Relaxed structures from a DFT study of these cases:
- tetrakis(dimethylamido)hafnium adsorbed on a full inhibitor layer of (dimethylamino)dimethyl(octyl)silane (bound by SiMe2(nOct)(NMe2) + H* → SiC10H23* + C2H7N; 2.8 per nm²) on amorphous SiO2 with 4.1 OH per nm²
- the reaction O-H* + Hf(NMe2)4 → O-Hf(NMe2)3* + HNMe2 (Hf(NMe2)4 = tetrakis(dimethylamido)hafnium) at a full inhibitor layer of (dimethylamino)dimethyl(octyl)silane (bound by SiMe2(nOct)(NMe2) + H* → SiC10H23* + C2H7N; 2.8 per nm²) on amorphous SiO2 with 4.1 OH per nm²
- the reaction O-[C10H23Si]* + Hf(NMe2)4 → O-Hf(NMe2)3* + [C10H23Si]NMe2 (Hf(NMe2)4 = tetrakis(dimethylamido)hafnium) at a full inhibitor layer of (dimethylamino)dimethyl(octyl)silane (bound by SiMe2(nOct)(NMe2) + H* → SiC10H23* + C2H7N; 2.8 per nm²) on amorphous SiO2 with 4.1 OH per nm²
- tetrakis(dimethylamido)hafnium adsorbed on a full inhibitor layer of (dimethylamino)dimethyl(octyl)silane (bound by SiMe2(nOct)(NMe2) + H* → SiC10H23* + C2H7N; 2.8 per nm²), less one molecule per cell, on amorphous SiO2 with 4.1 OH per nm²
- the reaction O-H* + Hf(NMe2)4 → O-Hf(NMe2)3* + HNMe2 (Hf(NMe2)4 = tetrakis(dimethylamido)hafnium) at a full inhibitor layer of (dimethylamino)dimethyl(octyl)silane (bound by SiMe2(nOct)(NMe2) + H* → SiC10H23* + C2H7N; 2.8 per nm²), less one molecule per cell, on amorphous SiO2 with 4.1 OH per nm²
- the reaction O-[C10H23Si]* + Hf(NMe2)4 → O-Hf(NMe2)3* + [C10H23Si]NMe2 (Hf(NMe2)4 = tetrakis(dimethylamido)hafnium) at a full inhibitor layer of (dimethylamino)dimethyl(octyl)silane (bound by SiMe2(nOct)(NMe2) + H* → SiC10H23* + C2H7N; 2.8 per nm²), less one molecule per cell, on amorphous SiO2 with 4.1 OH per nm²

They can include metastable forms and reference structures, such as a clean host or a free molecule. Learned potentials proposed many of the starting structures, and made any amorphous part.

A slab (C36H95HfN3O60Si32), relaxed in r2SCAN+rVV10 with the first 34 atoms held:
227
Lattice="12.0481 0 0 -0.1842 12.0409 0 0 0 35" pbc="T T F"
H 6.495 8.504 6
H 1.397 2.37 6.221
H 5.891 4.253 6.189
H 11.44 11.547 6.236
O 0.269 11.591 6.618
O 0.771 2.226 6.933
O 8.161 3.645 7.092
H 10.633 4.226 7.212
Si 6.606 3.958 7.436
Si 6.571 8.685 7.449
Si 0.771 0.764 7.654
O 7.192 10.182 7.743
H 2.94 4.14 7.884
Si 9.444 3.98 8.027
O 5.941 2.668 8.147
O 7.549 7.546 8.092
O 5.076 8.57 8.086
O 2.237 0.405 8.21
O 6.488 5.182 8.481
O 9.145 0.083 8.704
O 11.695 0.874 8.784
O 9.067 5.368 8.81
O 3.884 10.753 8.875
O 9.703 2.679 8.951
Si 7.654 6.183 8.968
Si 7.948 10.878 9.001
Si 3.326 0.06 9.346
Si 10.2 1.178 9.301
Si 4.285 9.267 9.312
O 8.806 9.659 9.647
O 2.968 8.441 9.835
O 6.863 11.426 10.101
O 5.329 9.28 10.562
O 2.308 11.819 10.685
Si 3.004 4.281 9.327
O 3.001 5.876 9.479
O 4.475 1.159 9.659
Si 5.364 2.513 9.668
O 4.37 3.735 9.994
O 1.78 3.555 10.111
O 7.307 6.454 10.519
Si 2.842 7.024 10.57
O 6.53 2.624 10.803
O 10.341 1.097 10.908
O 1.379 6.821 11.247
Si 9.171 9.468 11.22
O 10.655 10.001 11.483
Si 1.287 3.298 11.636
O 11.719 3.267 11.574
O 4.116 7.036 11.591
Si 7.083 11.5 11.706
O 9.035 3.159 11.803
O 8.992 7.961 11.75
Si 4.968 8.398 11.915
Si 10.445 2.345 11.952
Si 7.589 2.442 12.024
Si 7.662 7.053 11.97
Si 1.986 0.283 12.13
O 7.939 0.865 12.066
O 8.136 10.346 12.108
O 1.946 1.917 12.205
O 0.302 11.8 12.341
O 6.4 7.941 12.517
O 1.726 4.589 12.555
Si 1.162 6.114 12.693
O 5.82 11.342 12.704
O 3.976 9.282 12.837
Si 11.39 10.599 12.789
O 7.99 5.9 13.032
O 11.712 6.085 13.316
O 2.709 11.614 13.27
O 10.749 1.801 13.44
O 0.199 9.345 13.353
O 7.046 2.801 13.51
O 1.937 7.163 13.684
O 10.309 11.233 13.834
Si 3.349 10.281 13.947
H 7.833 10.215 14.236
Si 1.133 8.446 14.324
Si 5.907 11.344 14.358
Si 10.25 0.682 14.5
H 4.51 7.436 14.519
H 2.143 3.694 14.626
O 9.168 4.191 14.645
H 5.091 4.323 14.645
Si 8.512 5.68 14.555
O 8.707 1.032 14.811
O 6.162 0.804 14.914
Si 7.341 1.926 14.876
Si 11.296 6.426 14.876
O 9.717 6.739 14.905
O 2.264 9.467 14.858
O 7.122 10.399 14.861
O 4.519 10.756 14.934
H 0.913 2.534 15.144
H 9.921 4.114 15.244
H 5.771 8.439 15.276
O 0.106 7.736 15.367
C 1.67 3.244 15.494
H 3.719 4.988 15.521
C 5.029 7.66 15.452
C 4.756 4.671 15.627
O 7.323 5.929 15.581
O 11.621 5.164 15.831
O 11.098 0.748 15.867
H 10.766 9.64 15.91
H 2.436 2.671 16.024
H 4.285 8.062 16.146
O 7.238 2.746 16.241
Si 5.783 6.127 16.155
H 4.785 3.823 16.309
H 2.406 6.383 16.626
Si 0.843 4.437 16.65
H 9.314 10.195 16.736
H 1.371 10.815 16.674
C 10.401 10.113 16.82
H 7.413 11.765 17.037
H 1.704 0.459 17.115
Si 11.199 11.762 17.158
C 1.875 5.809 17.392
C 1.002 11.569 17.376
H 8.507 5.082 17.495
H 10.615 9.428 17.647
H 4.441 1.766 17.705
H 7.81 7.458 17.72
H 0.822 7.666 17.711
H 11.327 2.863 17.761
H 2.661 5.321 17.985
C 5.97 6.363 17.997
C 0.178 3.409 18.051
H 10.128 4.669 18.053
H 6.447 8.478 18.107
H 6.196 10.979 18.053
C 7.139 11.548 18.071
Hf 7.11 2.633 18.212
H 3.358 3.053 18.248
H 0.938 2.664 18.309
C 1.053 6.767 18.285
C 9.105 4.86 18.383
H 4.98 6.52 18.445
C 6.914 7.517 18.35
H 6.346 5.442 18.455
H 2.873 9.664 18.534
H 7.913 10.885 18.481
H 9.639 0.814 18.578
C 4.178 2.391 18.569
H 0.078 6.335 18.55
H 3.492 11.303 18.57
C 10.637 0.394 18.73
N 7.206 0.722 18.843
C 1.346 11.159 18.813
N 5.321 3.141 19.044
H -0.04 3.984 18.952
H 9.124 5.769 18.996
C 2.761 10.632 19.036
N 8.542 3.735 19.117
H 11.252 1.153 19.214
H 9.265 8.278 19.232
H 0.647 10.386 19.164
H 3.773 1.718 19.344
H 2.816 7.393 19.337
H 10.343 11.604 19.434
H 1.182 12.016 19.479
C 1.773 7.147 19.575
C 7.353 7.504 19.814
H 4.241 4.702 19.978
H 1.335 8.06 19.995
H 7.59 6.471 20.098
C 8.572 8.383 20.077
H 8.277 9.44 20.086
C 6.944 0.473 20.245
C 5.002 3.938 20.202
H 2.057 5.1 20.214
H 10.279 3.348 20.266
H 5.152 10.033 20.316
C 9.202 3.52 20.387
H 5.832 11.946 20.394
H 6.518 7.8 20.455
C 3.051 10.501 20.528
H 5.889 4.458 20.569
C 1.742 6.061 20.642
H 4.138 8.645 20.63
H 11.157 8.886 20.609
H 7.58 11.948 20.715
H 6.835 1.413 20.797
H 8.789 2.647 20.897
C 4.289 9.695 20.901
H 4.604 3.318 21.022
H 0.704 5.916 20.974
H 2.181 10.048 21.023
H 3.137 11.509 20.955
H 9.079 4.39 21.05
H 9.64 7.004 21.331
C 9.33 8.058 21.357
H 3.665 6.484 21.495
C 10.565 8.936 21.532
H 10.252 9.984 21.635
C 2.624 6.395 21.836
H 2.35 7.386 22.221
H 8.663 8.158 22.22
H 6.699 9.386 22.247
C 4.601 9.801 22.389
H 2.802 4.383 22.574
H 11.792 7.522 22.59
H 5.716 7.973 22.572
C 11.452 8.557 22.714
H 0.307 9.177 22.694
H 4.728 10.86 22.652
C 5.839 9.032 22.826
C 2.557 5.379 22.965
H 3.734 9.452 22.964
H 1.528 5.314 23.339
H 4.52 5.784 23.733
C 3.496 5.713 24.117
C 10.766 8.71 24.066
H 9.92 8.028 24.167
H 10.389 9.727 24.198
C 6.129 9.168 24.314
H 3.248 6.708 24.503
H 7.028 8.618 24.601
H 6.277 10.215 24.59
H 3.719 3.699 24.886
H 11.454 8.501 24.887
H 5.299 8.783 24.911
C 3.441 4.693 25.245
H 2.432 4.621 25.66
H 4.118 4.954 26.06

A slab (C30H78O60Si32), relaxed in r2SCAN+rVV10 with the first 34 atoms held:
200
Lattice="12.0481 0 0 -0.1842 12.0409 0 0 0 32.5" pbc="T T F"
H 6.495 8.504 6
H 1.397 2.37 6.221
H 5.891 4.253 6.189
H 11.44 11.547 6.236
O 0.269 11.591 6.618
O 0.771 2.226 6.933
O 8.161 3.645 7.092
H 10.633 4.226 7.212
Si 6.606 3.958 7.436
Si 6.571 8.685 7.449
Si 0.771 0.764 7.654
O 7.192 10.182 7.744
H 2.94 4.14 7.884
Si 9.444 3.98 8.027
O 5.941 2.668 8.148
O 7.549 7.546 8.092
O 5.076 8.57 8.086
O 2.237 0.405 8.21
O 6.488 5.182 8.481
O 9.145 0.083 8.704
O 11.695 0.874 8.784
O 9.067 5.368 8.81
O 3.884 10.753 8.875
O 9.703 2.679 8.951
Si 7.654 6.183 8.968
Si 7.948 10.878 9.001
Si 3.326 0.06 9.347
Si 10.2 1.178 9.301
Si 4.285 9.267 9.312
O 8.806 9.659 9.647
O 2.968 8.441 9.835
O 6.863 11.426 10.101
O 5.329 9.28 10.562
O 2.308 11.819 10.685
Si 3.011 4.298 9.329
O 3.018 5.894 9.461
O 4.469 1.164 9.658
Si 5.359 2.516 9.664
O 4.377 3.746 9.988
O 1.799 3.609 10.158
O 7.311 6.459 10.519
Si 2.854 7.023 10.571
O 6.523 2.629 10.796
O 10.339 1.091 10.902
Si 9.176 9.477 11.223
O 1.406 6.804 11.269
O 11.719 3.27 11.536
O 10.657 10.019 11.491
O 4.132 7.035 11.582
O 9.032 3.175 11.748
Si 1.283 3.317 11.668
Si 7.09 11.503 11.708
O 9.001 7.966 11.753
Si 10.441 2.362 11.915
Si 4.979 8.395 11.917
O 7.952 0.872 12.037
Si 7.599 2.445 11.995
Si 7.672 7.059 11.967
Si 1.996 0.299 12.129
O 8.145 10.355 12.11
O 1.965 1.934 12.216
O 0.298 11.852 12.318
O 6.408 7.938 12.522
O 1.643 4.587 12.649
Si 1.125 6.133 12.72
O 5.843 11.358 12.728
Si 11.416 10.632 12.775
O 4.003 9.256 12.87
O 7.974 5.895 13.028
O 11.638 6.211 13.258
O 0.287 9.404 13.292
O 2.71 11.6 13.264
O 10.737 1.83 13.401
H 5.052 5.485 13.438
O 7.084 2.795 13.491
O 1.891 7.161 13.738
O 10.367 11.249 13.866
Si 3.366 10.278 13.953
Si 1.126 8.49 14.329
H 4.815 4.03 14.408
C 4.738 5.121 14.417
H 7.953 10.385 14.42
Si 5.93 11.35 14.386
Si 10.277 0.72 14.477
O 9.332 4.156 14.518
H 3.684 5.383 14.537
Si 8.554 5.585 14.508
O 8.712 0.973 14.765
Si 7.376 1.903 14.848
Si 11.242 6.539 14.826
O 6.179 0.815 14.942
O 9.64 6.747 14.91
O 2.296 9.457 14.876
O 7.122 10.391 14.906
O 4.539 10.752 14.939
H 10.187 4.124 14.968
H 6.084 8.168 15.159
O -0.004 7.878 15.332
O 7.35 5.495 15.571
O 11.688 5.27 15.708
O 11.124 0.914 15.823
Si 5.72 5.841 15.82
H 4.475 7.927 15.799
C 5.532 7.685 15.972
H 1.347 11.287 16.012
H 7.497 3.728 16.117
O 7.311 2.78 16.19
H 10.508 9.823 16.19
H 2.259 3.766 16.283
H 0.896 2.645 16.357
C 1.413 3.442 16.896
H 8.097 8.24 16.9
H 9.209 10.692 17.021
C 1.094 11.647 17.014
H 1.766 0.581 17.107
H 1.899 6.669 17.145
C 10.276 10.451 17.053
Si 11.321 11.986 17.127
Si 0.26 4.862 17.209
H 3.58 10.27 17.223
H 5.182 3.923 17.298
C 5.981 8.274 17.315
H 5.867 9.363 17.288
C 5.211 5.008 17.405
H 3.796 0.662 17.615
H 4.204 5.347 17.664
C 7.415 7.941 17.705
H 1.817 3.023 17.821
H 10.255 3.61 17.8
H 7.536 6.856 17.812
C 1.177 6.329 17.902
H 1.269 9.67 17.868
H 10.449 9.852 17.948
H 5.805 11.618 17.883
H 0.483 7.168 18.039
H 5.315 7.921 18.111
C 1.638 10.683 18.073
C 10.829 4.426 18.247
H 5.863 5.25 18.247
C 3.164 10.659 18.158
H 5.77 2.021 18.331
H 10.167 5.292 18.336
H 8.004 1.008 18.542
C 3.77 12.023 18.459
C 11.157 0.881 18.697
H 10.14 1.27 18.721
H 9.882 8.012 18.689
H 11.846 1.719 18.821
H 3.296 7.642 18.82
H 7.889 9.699 18.847
C 5.261 11.987 18.762
H 3.462 9.961 18.947
H 7.791 3.443 19.017
C 7.839 8.614 19.003
C 5.978 1.318 19.145
H 2.603 5.201 19.083
H 1.243 10.956 19.061
C 1.923 6.05 19.212
H 3.428 0.427 19.316
H 11.104 4.115 19.258
C 7.469 1.346 19.437
C 9.178 8.107 19.527
H 11.277 0.222 19.561
H 5.461 11.27 19.57
C 2.722 7.263 19.673
C 7.947 2.736 19.835
H 7.069 8.455 19.768
H 9.048 7.093 19.921
H 2.028 8.07 19.942
H 5.428 1.686 20.022
H 1.217 5.753 19.995
H 9.008 2.75 20.091
H 11.844 8.702 20.069
H 7.703 0.626 20.231
H 9.763 10.047 20.218
H 4.885 8.718 20.389
H 4.404 6.235 20.526
C 9.786 9.016 20.59
H 7.392 3.102 20.703
C 3.675 6.999 20.829
H 11.059 6.485 20.932
C 11.219 8.656 20.97
C 4.414 8.258 21.267
H 9.154 9.005 21.486
C 11.355 7.283 21.616
H 3.688 8.995 21.634
H 3.127 6.576 21.68
H 11.613 9.417 21.652
H 6.696 9.717 21.844
H 0.336 7.089 21.925
H 6.2 7.28 21.957
C 5.476 8.017 22.329
H 10.72 7.208 22.504
C 6.219 9.286 22.732
H 5.496 10.033 23.078
H 5.015 7.567 23.217
H 7.99 8.291 23.489
C 7.263 9.04 23.811
H 7.811 9.951 24.059
H 6.799 8.67 24.728

A slab (C30H78O60Si32), relaxed in r2SCAN+rVV10 with the first 34 atoms held:
200
Lattice="12.0481 0 0 -0.1842 12.0409 0 0 0 32.5" pbc="T T F"
H 6.495 8.504 6
H 1.397 2.37 6.221
H 5.891 4.253 6.189
H 11.44 11.547 6.236
O 0.269 11.591 6.618
O 0.771 2.226 6.933
O 8.161 3.645 7.092
H 10.633 4.226 7.212
Si 6.606 3.958 7.436
Si 6.571 8.685 7.449
Si 0.771 0.764 7.654
O 7.192 10.182 7.744
H 2.94 4.14 7.884
Si 9.444 3.98 8.027
O 5.941 2.668 8.148
O 7.549 7.546 8.092
O 5.076 8.57 8.086
O 2.237 0.405 8.21
O 6.488 5.182 8.481
O 9.145 0.083 8.704
O 11.695 0.874 8.784
O 9.067 5.368 8.81
O 3.884 10.753 8.875
O 9.703 2.679 8.951
Si 7.654 6.183 8.968
Si 7.948 10.878 9.001
Si 3.326 0.06 9.347
Si 10.2 1.178 9.301
Si 4.285 9.267 9.312
O 8.806 9.659 9.647
O 2.968 8.441 9.835
O 6.863 11.426 10.101
O 5.329 9.28 10.562
O 2.308 11.819 10.685
Si 3.015 4.298 9.328
O 3.029 5.894 9.457
O 4.47 1.162 9.657
Si 5.362 2.513 9.664
O 4.379 3.742 9.989
O 1.8 3.611 10.153
O 7.311 6.457 10.52
Si 2.855 7.021 10.568
O 6.528 2.615 10.792
O 10.344 1.1 10.903
Si 9.176 9.473 11.222
O 1.405 6.791 11.259
O 11.721 3.284 11.538
O 10.655 10.018 11.494
O 4.128 7.033 11.587
Si 1.287 3.321 11.664
Si 7.094 11.502 11.707
O 9.029 3.178 11.753
O 8.998 7.962 11.752
Si 10.443 2.372 11.915
Si 4.972 8.397 11.916
O 7.962 0.866 12.048
Si 7.599 2.439 11.999
Si 7.661 7.064 11.969
Si 1.994 0.299 12.128
O 8.143 10.35 12.109
O 1.958 1.933 12.21
O 0.3 11.843 12.327
O 6.405 7.954 12.519
O 1.671 4.583 12.645
Si 1.147 6.127 12.719
O 5.845 11.358 12.726
Si 11.403 10.634 12.783
O 3.99 9.268 12.854
O 7.952 5.913 13.048
O 11.668 6.176 13.281
O 0.255 9.399 13.318
O 2.716 11.612 13.264
O 10.738 1.844 13.403
O 7.068 2.788 13.488
O 1.911 7.178 13.713
Si 3.365 10.285 13.947
O 10.345 11.267 13.857
Si 1.136 8.489 14.326
H 7.932 10.306 14.377
Si 5.941 11.335 14.381
Si 10.287 0.736 14.485
O 9.282 4.195 14.533
Si 8.546 5.645 14.527
O 8.737 1.032 14.821
Si 11.259 6.529 14.835
Si 7.367 1.921 14.859
O 9.663 6.792 14.884
O 2.289 9.476 14.871
O 7.117 10.347 14.889
O 4.544 10.746 14.931
O 6.211 0.79 14.953
H 10.099 4.128 15.044
H 4.465 6.555 15.05
H 5.453 8.027 14.981
O 0.041 7.845 15.346
O 7.368 5.63 15.624
C 5.021 7.279 15.65
O 11.186 0.903 15.803
O 11.638 5.265 15.759
H 1.558 11.512 16.025
H 7.328 3.788 16.071
H 10.778 9.81 16.093
O 7.244 2.829 16.178
H 4.312 7.803 16.3
H 0.847 2.7 16.551
H 2.178 3.856 16.609
Si 6.371 6.503 16.657
C 10.519 10.382 16.984
H 9.436 10.544 16.975
C 1.239 11.742 17.046
C 1.287 3.509 17.138
H 8.435 7.71 17.068
Si 11.443 11.99 17.098
H 7.082 8.795 17.158
H 3.713 10.523 17.179
H 1.892 0.659 17.295
H 5.081 4.505 17.346
Si 0.08 4.908 17.317
H 1.75 6.672 17.379
C 7.425 7.807 17.489
H 1.376 9.67 17.631
H 10.043 3.631 17.769
C 5.689 5.254 17.859
H 10.749 9.76 17.851
C 0.918 6.406 18.046
H 0.239 7.268 18.02
C 1.728 10.641 17.998
H 5.752 11.758 17.971
H 1.608 3.102 18.1
C 10.572 4.465 18.241
C 3.246 10.599 18.165
H 9.894 5.325 18.257
H 3.692 0.689 18.405
H 6.48 4.722 18.394
H 5.06 5.75 18.604
C 11.175 0.837 18.668
H 10.107 1.052 18.712
H 3.524 9.692 18.715
H 7.997 0.945 18.783
H 11.716 1.779 18.769
C 3.815 11.803 18.902
C 7.528 7.79 19.02
H 9.573 8.376 19.031
H 1.27 10.771 18.99
C 5.335 11.788 18.986
H 8.458 9.721 19.061
H 5.748 1.87 19.223
H 3.164 7.472 19.218
H 10.769 4.182 19.278
H 7.731 6.776 19.386
H 11.422 0.215 19.534
H 2.049 5.29 19.528
C 1.454 6.211 19.468
H 6.571 8.088 19.466
C 8.636 8.724 19.484
H 5.669 10.865 19.481
C 6.081 0.954 19.726
C 7.6 0.954 19.805
H 1.747 8.313 19.806
C 2.318 7.383 19.914
H 3.393 11.842 19.916
H 7.862 3.087 20.082
H 0.62 6.081 20.168
H 7.939 0.024 20.278
H 9.242 2.13 20.626
C 8.152 2.151 20.567
H 5.662 0.988 20.74
H 10.918 9.348 20.76
H 9.86 10.743 20.861
H 4.731 8.271 21.039
C 8.844 8.856 20.983
C 2.848 7.282 21.336
C 10.043 9.748 21.289
H 8.994 7.866 21.432
H 7.945 9.276 21.449
H 3.399 9.358 21.377
H 0.744 10.49 21.362
H 3.333 6.31 21.485
H 7.763 2.174 21.588
C 3.836 8.395 21.665
H 5.189 10.806 21.86
H 2.008 7.314 22.042
C 0.776 10.492 22.454
H 11.188 11.875 22.69
H 1.07 9.489 22.775
C 10.357 9.893 22.771
H 1.567 11.182 22.754
H 6.335 8.861 22.927
C 5.303 10.748 22.944
C 4.244 8.429 23.133
C 11.482 10.886 23.062
H 10.623 8.912 23.184
H 6.172 11.352 23.214
H 9.45 10.213 23.297
C 5.461 9.307 23.415
H 4.421 11.214 23.393
H 4.459 7.408 23.469
H 3.393 8.776 23.732
H 11.595 10.989 24.145
H 5.673 9.294 24.488

A slab (C38H102HfN4O60Si32), relaxed in r2SCAN+rVV10 with the first 34 atoms held:
237
Lattice="12.0481 0 0 -0.1842 12.0409 0 0 0 35" pbc="T T F"
H 6.495 8.504 6
H 1.397 2.37 6.221
H 5.891 4.253 6.189
H 11.44 11.547 6.236
O 0.269 11.591 6.618
O 0.771 2.226 6.933
O 8.161 3.645 7.092
H 10.633 4.226 7.212
Si 6.606 3.958 7.436
Si 6.571 8.685 7.449
Si 0.771 0.764 7.654
O 7.192 10.182 7.743
H 2.94 4.14 7.884
Si 9.444 3.98 8.027
O 5.941 2.668 8.147
O 7.549 7.546 8.092
O 5.076 8.57 8.086
O 2.237 0.405 8.21
O 6.488 5.182 8.481
O 9.145 0.083 8.704
O 11.695 0.874 8.784
O 9.067 5.368 8.81
O 3.884 10.753 8.875
O 9.703 2.679 8.951
Si 7.654 6.183 8.968
Si 7.948 10.878 9.001
Si 3.326 0.06 9.346
Si 10.2 1.178 9.301
Si 4.285 9.267 9.312
O 8.806 9.659 9.647
O 2.968 8.441 9.835
O 6.863 11.426 10.101
O 5.329 9.28 10.562
O 2.308 11.819 10.685
Si 3.033 4.294 9.324
O 3.058 5.89 9.447
O 4.477 1.159 9.661
Si 5.373 2.507 9.666
O 4.391 3.736 9.998
O 1.809 3.591 10.122
O 7.349 6.418 10.548
Si 2.84 7.015 10.552
O 6.567 2.616 10.771
O 10.323 1.076 10.906
O 1.357 6.769 11.173
Si 9.164 9.459 11.226
O 11.733 3.244 11.508
O 10.641 10.014 11.497
Si 1.299 3.318 11.636
O 4.097 7.037 11.592
Si 7.084 11.502 11.701
O 9.066 3.162 11.844
O 8.987 7.955 11.771
Si 10.482 2.323 11.932
Si 4.954 8.398 11.909
Si 7.595 2.439 12.014
Si 7.649 7.053 12.011
Si 1.983 0.303 12.123
O 7.947 0.865 12.075
O 8.124 10.34 12.107
O 1.97 1.939 12.204
O 0.279 11.864 12.303
O 6.39 7.97 12.49
O 1.663 4.605 12.58
Si 1.106 6.143 12.654
O 5.807 11.354 12.677
Si 11.364 10.674 12.781
O 3.991 9.281 12.853
O 7.875 5.998 13.198
O 11.653 6.143 13.273
O 2.687 11.612 13.268
O 10.786 1.848 13.436
O 0.203 9.468 13.388
O 7.053 2.861 13.472
H 9.317 3.951 13.599
O 1.886 7.252 13.569
O 10.273 11.324 13.805
Si 3.365 10.296 13.942
H 7.835 10.265 14.172
Si 1.122 8.5 14.301
Si 5.929 11.418 14.327
Si 10.243 0.76 14.513
O 9.287 4.25 14.517
Si 8.496 5.673 14.686
O 6.167 0.879 14.839
O 8.726 1.18 14.83
O 7.233 10.613 14.84
Si 7.325 2.019 14.878
H 2.228 4.054 14.948
Si 11.264 6.465 14.851
O 2.307 9.455 14.859
O 4.551 10.793 14.909
O 9.688 6.793 14.95
H 7.138 8.188 15.008
H 2.625 5.762 15.147
H 5.859 7.012 15.227
O 0.1 7.776 15.327
H 5.497 8.744 15.263
C 6.218 7.984 15.549
H 4.716 2.646 15.57
H 10.72 9.699 15.637
C 2.419 4.837 15.686
O 11.68 5.249 15.81
O 11.099 0.781 15.877
O 7.519 5.615 15.938
H 1.547 11.402 16.005
O 7.169 2.881 16.184
H 3.322 4.561 16.228
H 4.315 6.427 16.473
H 3.318 2.418 16.591
C 4.412 2.48 16.599
C 10.516 10.099 16.625
H 9.466 3.944 16.655
H 9.435 10.259 16.694
Si 0.943 4.959 16.796
H 4.785 1.491 16.909
H 11.955 2.757 16.982
C 1.189 11.604 17.017
Si 11.379 11.695 17.018
H 1.747 0.563 17.259
H 10.789 9.33 17.349
H 1.591 2.682 17.447
Si 6.491 8.074 17.384
H 8.981 8.077 17.397
N 4.877 3.537 17.482
Hf 6.793 4.391 17.459
C 4.29 6.623 17.539
H 4.65 9.746 17.535
H 2.275 9.783 17.452
C 0.682 3.271 17.552
N 9.143 4.003 17.621
H 1.653 7.149 17.595
H 6.233 10.486 17.558
H 9.928 5.946 17.717
H 3.798 7.59 17.709
H 8.685 1.961 17.833
H 3.696 5.852 18.017
C 0.989 6.392 18.027
H 0 6.866 18.008
C 5.651 9.648 17.958
C 1.757 10.567 18.013
H 10.391 2.362 18.055
N 5.658 6.632 18.098
C 9.378 2.695 18.242
C 8.202 8.003 18.159
C 9.921 5.036 18.309
H 3.032 3.886 18.464
H 10.949 4.718 18.481
H 3.545 11.651 18.528
H 0.416 3.265 18.611
H 8.299 6.997 18.578
H 0.952 10.048 18.553
C 4.047 3.519 18.667
C 11.015 0.077 18.751
H 9.931 0.167 18.835
H 8.444 10.033 18.867
H 6.258 2.034 19.039
H 5.588 9.786 19.038
C 2.71 11.164 19.047
H 3.922 2.495 19.054
H 11.481 0.967 19.173
H 9.225 2.775 19.316
H 9.476 5.236 19.281
C 8.426 9.02 19.283
H 1.886 0.992 19.426
H 11.132 11.273 19.376
N 6.978 3.97 19.513
H 4.468 4.123 19.471
H 2.261 5.472 19.538
C 1.395 6.139 19.482
H 10.577 8.936 19.476
C 5.514 6.824 19.558
H 2.455 7.991 19.587
H 3.148 10.352 19.64
H 4.821 7.647 19.77
C 6.631 2.609 19.892
C 2.248 0.125 19.993
H 0.59 5.616 20.013
H 5.13 5.918 20.026
H 6.472 7.061 20.015
H 7.573 9.011 19.971
C 9.691 8.81 20.111
C 1.746 7.432 20.21
H 7.496 2.065 20.305
H 0.857 8.069 20.288
H 7.847 5.645 20.461
H 9.73 7.776 20.48
H 1.176 11.719 20.459
H 4.152 0.897 20.645
H 5.852 2.594 20.671
C 7.536 4.621 20.671
H 9.513 10.79 20.914
C 3.189 0.612 21.088
H 8.418 4.087 21.07
H 2.48 2.636 21.173
C 9.751 9.785 21.283
H -0.154 9.988 21.276
H 3.698 8.906 21.403
H 6.807 4.666 21.5
H 3.149 6.464 21.519
C 2.368 7.232 21.587
H 3.224 11.826 21.776
C 2.622 1.793 21.863
H 8.958 9.537 22
C 11.089 9.838 22.008
C 2.982 8.513 22.136
H 1.621 1.538 22.237
H 2.204 9.281 22.228
H 1.621 6.843 22.29
H 11.289 8.871 22.483
H 10.971 11.913 22.506
H 4.505 2.449 22.662
C 3.493 2.24 23.029
H 2.867 4.315 23.048
C 11.14 10.967 23.033
H 1.236 11.148 23.12
H 5.061 9.981 23.221
H 4.465 7.567 23.373
C 3.693 8.343 23.47
H 3.593 1.412 23.74
C 2.94 3.469 23.737
H 10.304 10.855 23.735
C 0.397 11.058 23.821
C 4.335 9.633 23.965
H 3.569 10.414 24.025
H 1.937 3.277 24.126
H 2.987 7.974 24.223
H 0.709 8.936 24.208
H 0.395 11.983 24.406
H 3.569 3.775 24.574
C 0.626 9.877 24.756
H 5.797 8.714 25.277
C 5.016 9.477 25.318
H 1.543 9.998 25.336
H 11.845 9.777 25.462
H 5.477 10.409 25.648
H 4.298 9.17 26.082
